Simulation summary

compound & symmetry & system & method & remark & result \\
\hline
In dangling bond (backed by two P and one O) with Si in place of the In near the interface of Al2O3 on In-terminated InP(001) & - & 0.4 Å below interface 1 on the InP side, top Al$_{2}$O$_{3}$/cation-terminated InP(001) interface & r2SCAN meta-GGA & one site in one model; shallow levels aren't counted; the defect moves or rebonds away from this site & stable charge with the Fermi level at the VBM of InP 2 e; stable charge with the Fermi level at the CBM of InP 0.00 e \\
MgO & - & (B$_{\mathrm{Mg}}$–Ti$_{\mathrm{Mg}}$) defect complex, lowest-energy configuration for each charge state & HSE06 hybrid DFT & not checked against measurements & transition level above valence band (+2/+1) 4.89 eV; pressure coefficient of the transition level's height above the valence band (+2/+1) 7 meV/GPa; pressure coefficient of the transition level's depth below the conduction band (+2/+1) 57 meV/GPa \\
ZnInGaO$_{4}$ & R3m & Be$_{\mathrm{Zn}}$ center, ordered structure, neutral defects at 1 × 10²⁰ cm⁻³, 300 K, RTA & r2SCAN + T-matrix and Boltzmann transport & this method missed its lab check; the real, disordered material conducts heat much less well & phonon mean free path (below which 50% of the heat is carried) 190 nm \\
C substituting for O near the a-SiO$_{2}$/a-InGaZnO$_{4}$ interface & - & a-InGaZnO$_{4}$ side of interface 1, d = 5.4 Å & HISS & one site in one model; the glass itself may hold the carrier; includes a wider rearrangement of the stack; an unsure charge correction; its depth differs with its charge; the same calculation in HSE06 missed its lab check & transition level above valence band of amorphous InGaZnO4 (+4/+2) 3.42 eV \\
TiN(111) with a full NH adlayer extending the nitrogen sublattice & - & surface N atom (bonded to H and 3 Ti, and to Zr of the adsorbate; 0.1 Å above the adsorbate-free surface's top heavy atom; one of 2 alike) beside the adsorbed product of the step N-H* + ZrCl4 → N-ZrCl3* + HCl, coverage = 1.08/nm2 & r2SCAN+rVV10 & an idealized termination; the product may have lower forms & bond length N-H 1.02 Å; shortest bond length N-Ti 2.07 Å; longest bond length N-Ti 2.16 Å; bond length N-Zr (to the adsorbate) 2.33 Å \\
Zn at the coincidence interface of Ir(111) with Si-terminated 3C-SiC(111) & - & one solute atom per 0.77 nm², matched at 4:3 surface cells, rotated by 30°, SiC strained by 1.9% and 1.9% & RPBE & the same calculation in r2SCAN missed its lab check; an idealized interface, with no sites tried inside the SiC; the conductor would break within itself first & Rice-Wang change in the work of separation per solute atom (negative if embrittling) (solute on the Ir fracture surface) -0.16 eV \\
MgAl$_{2}$O$_{4}$ spinel & Fd$\bar{3}$m & Se$_{\mathrm{O}}$ center, dopant-favourable growth limit, (Δμ_Se, Δμ_O) = (-0.04, -3.33) eV with respect to the elements & r2SCAN with HSE06 band edges & an unsure finite-size correction; not checked against measurements & formation energy with Fermi level at valence band top (charge +4) -2.64 eV; formation energy with Fermi level at valence band top (charge +3) -1.46 eV \\
amorphous gallium-zinc oxide (1:2 Ga:Zn) & - & O atom (neighbours Zn at 1.82 Å (which has 3 O), Zn at 1.93 Å (4 O), Zn at 1.95 Å (5 O); 3.61 Å from the defect) at an O vacancy (charge +2; the missing O was bonded to 2 Ga and 2 Zn; nearest metals Zn at 2.1 Å, Ga at 2.5 Å, Ga at 2.6 Å, Ga at 2.6 Å and Zn at 2.7 Å) & HSE06 on r2SCAN geometries & such values missed their lab check; a learned potential made the glass; the sign means little, as η is near 1 & quadrupole coupling C_Q of ¹⁷O 4.30 MHz; field-gradient asymmetry η 0.95 \\
OH adsorbed on I-precovered Mo(110) with 5.3 I atoms per nm² & - & periodic surface cell of 1.12 square nanometres & r2SCAN+rVV10//rev-vdW-DF2 & the same calculation in rev-vdW-DF2 missed its lab check on clean surfaces; the layer rearranges into a higher form than its reference, and a lower one may exist & formation energy (against H2O(g) and H2(g)) -1.11 eV; change in adsorption energy from the clean surface (positive if weaker) 0.45 eV \\
aqueous-phase scission of the hafnium–oxygen bond in HfF$_{3}$-OHf(OH)$_{3}$ (a molecular model for HfO$_{2}$) by the HF$_{2}$⁻ ion & - & 3 extra explicit H2O, [etchant] = 1 M, incoming ligand coordinates to the metal first & ωB97M-V/SMD//B3LYP-D4 & this method missed its lab check; the metal has fewer neighbors than in many solids, so may react far more easily than its film; the metal may hold too few waters; ωB97M-V's barriers on metals are below measured ones; forms with a further bridge, which can be much lower, were left out & Gibbs energy barrier at 25 °C (largest rise from the reactants or any minimum reached first) 56.4 kJ/mol; log10 of the Eyring rate per bond in s⁻¹ (25 °C, 1 mol/L of etchant) 2.9 \\
amorphous indium-zinc oxide (1:3 In:Zn) & - & O atom (bonded to 5 Zn at 1.96 to 2.21 Å), pristine, quenched model 5 & r2SCAN meta-GGA & such values missed their lab check; a learned potential made the glass & quadrupole coupling C_Q of ¹⁷O 2.04 MHz; field-gradient asymmetry η 0.42 \\
adsorbate-free Ru(0001) & - & N atom (bonded to 2 C and Zr) of intact adsorbed Zr(NEtMe)4, coverage = 0.63/nm2 & PBEsol ΔSCF on r2SCAN+rVV10 geometries & not checked against measurements; the hole is probably overscreened in this small cell; a charge-transfer final state, so the main line may lie higher & core-level N 1s binding-energy shift (relative to N bonded to 2 C and Zr in gaseous Zr(NEtMe)4, after adding the adsorbate-free surface's work function) 0.24 eV \\
sulfur-vacancy–oxygen complex near the interface of amorphous-SiO$_{2}$-capped monolayer MoS$_{2}$ & - & within 1L MoS$_{2}$, 1.5 Å away from interface no. 1 & HSE06+D3(BJ) & one site in one model; a broken-symmetry spin state; not checked against measurements & binding energy (positive if bound) relative to a free O atom (Fermi level at the CBM of monolayer MoS2) 6.17 eV \\
gaseous SiH3OO & - & name: silylperoxyl radical & binary-encounter-Bethe (BEB) theory on G0W0 levels//ωB97X-D3(BJ) & this method missed its lab check & peak total electron-impact ionization cross section 7.09 Å² \\
a-InGaZnO (In:Ga:Zn = 2:3:1) & - & O atom (bonded to 1 In and 2 Ga at 1.83 to 2.09 Å), pristine, quenched model 5 & HSE06 on r2SCAN geometries & such values missed their lab check; a learned potential made the glass & quadrupole coupling C_Q of ¹⁷O 4.82 MHz \\
CH2C(CH)N adsorbed on Al/Cu-terminated η2-CuAl(001) (axes b < c < a) & - & - & optB88-vdW//rev-vdW-DF2 & the same calculation in rev-vdW-DF2 missed its lab check; the surface itself rearranges & formation energy (against CH4(g), NH3(g) and H2(g)) 3.27 eV \\
Si-Si back-bond oxidation of corner SiH-Si on an H-saturated Si10 cluster mimicking a (111) silicon face, by H$_{2}$O$_{2}$ and NH$_{3}$ in water & - & stepwise oxidation by 1 molar preassociated etchant with 3 added explicit waters & LC-ωPBE-D3(BJ)/SMD//B3LYP-D4 & this method missed its lab check & Gibbs energy barrier at 25 °C (largest rise from the reactants or any minimum reached first) 95.8 kJ/mol; log10 of the Eyring rate per bond in s⁻¹ (25 °C, 1 mol/L of preassociated etchant) -4.0 \\
(101) surface of α-cristobalite SiO$_{2}$ with a single-silanol density of 4.9 nm⁻² & - & etch step (*CH2)2(*O)SiF + HF(g) + NH3(g) → (*CH2)2SiF2 + *OH + NH3(g) (HF breaking the Si-O back bond, with NH3 as the proton's relay; CH2 in place of two of the site's O neighbours), lateral cell size: 1.63 nm² & HSE06-D3(BJ)//r2SCAN+rVV10 with a CCSD(T) cluster correction & r2SCAN+rVV10 missed its lab check on barriers & activation barrier (from the adsorbed state) 1.62 eV; transition-state energy (relative to the separated reactants) 0.29 eV; reverse barrier (from the adsorbed products) 0.63 eV \\
polar orthorhombic (Pca21) Hf0.5Zr0.5O2 with Ca on 3.12% of the cation sites and Ta on 6.25% of the cation sites & - & stress-free, one quasi-random Zr15Hf14Ta2CaO64 cell & DFT-LDA & not checked against measurements & lattice constant a 5.198 Å; lattice constant b 4.994 Å; lattice constant c 5.015 Å \\
reaction SiH3CH3* → CH3* + SiH3* on Ni/Si-terminated NiSi(111) precovered with 1.9 dmap per nm² & - & 1.54 nm² cell, dmap: 1-dimethylamino-2-propoxide & rev-vdW-DF2 & the layer has a lower arrangement that the search missed; a lower path, on which other bonds change too, may exist & C-Si distance in the transition state (breaking bond) 2.17 Å; magnitude of the transition state's imaginary frequency (rigid slab) 580 cm-1; net Bader charge on the adsorbate in the transition state -0.34 e; zero-point correction to the forward barrier -0.07 eV \\
a-InGaZnO (In:Ga:Zn = 3:1:2) & - & In atom (bonded to 5 O and 1 H; to 6 O without the defect; 1.90 Å from the defect) at an O vacancy with one H 3.6 Å away (charge -1; as H on metal; the missing O was bonded to 3 In and 1 Ga; the metals nearest to the vacant site are Zn at 1.5 Å, Ga at 1.6 Å, In at 2.5 Å, Zn at 2.8 Å and Zn at 3.5 Å) & HSE06 on r2SCAN geometries & such values missed their lab check, which had only other elements; a learned potential made the glass; it may ionize in a larger cell; metals trap two of the electrons, and in HSE06 such forms are almost never as stable as charge +1 & quadrupole coupling C_Q of ¹¹⁵In 270 MHz \\
reaction Ni(tmeda)Cl2(g) + 2 Al(C2H5)3(g) → Ni(s) + 2 Al(C2H5)2Cl(g) + tmeda(g) + C2H4(g) + C2H6(g) & - & tmeda: tetramethylethylenediamine & r2SCAN+rVV10//rev-vdW-DF2 & this method missed its lab check, putting depositions too far uphill & reaction free energy with each gas at 1 bar (200 °C) -2.50 eV; reaction free energy with each gas at 1 bar (300 °C) -2.81 eV; reaction free energy with each gas at 1 bar (400 °C) -3.10 eV \\
bare AlN(10$\bar{1}$0) surface & - & band of the C-H stretch of CH3 bonded to N (the 5th highest in wavenumber of 6 such; one mode per cell) at the reacting site after the step Hf(NMe2)4 → Hf(NMe2)3* + NMe2*, slab model with a cell area of 0.9 nm² & rev-vdW-DF2 & not checked against measurements; the product may have lower forms & infrared intensity (per cell, field normal to the surface) 0.9 km/mol \\
fluorine-on-oxygen substitutional defect in amorphous indium-gallium-zinc oxide (In:Ga:Zn molar ratio of 5:1:3) & - & site average & r2SCAN + transition-state theory & a learned potential made the glass; not checked against measurements; a lower hop is often missed; one hop doesn't show how mobile it is & log10 of the lowest-barrier hop's rate per second (charge +1, F moves to another place, at 100 °C) -5.7; log10 of the lowest-barrier hop's rate per second (charge +1, F moves to another place, at 250 °C) -0.3; log10 of the lowest-barrier hop's rate per second (charge +1, F moves to another place, at 400 °C) 2.7 \\